* Ag2NiI4 [Fmm2]: r2SCAN+U+rVV10 heat of formation -0.20 eV/atom